[r2SCAN+D4] SrMg2TeO6 (R-3): lowest zone-centre optic mode frequency (negative when imaginary) = 103.6 1/cm, mean electronic dielectric constant ε∞ = 3.190, long-wavelength index of refraction (isotropic average) = 1.786, signed birefringence (nε − nω) = 0.049